DFT results

monoclinic Ag2Al2SSe3 in C2, #5 | MACE-MPA-0 (machine-learned potential) | bulk modulus B 52 GPa
triclinic In3AlAs2Sb2 in P1, #1, V_In (q = 0) center (site 1 of 3), periodic cell with 32 atoms | PBEsol+D3 (remark: doubtful) | net spin magnetization integrated over the cell 0.000 μ_B | maximum site-projected spin moment 0.000 μ_B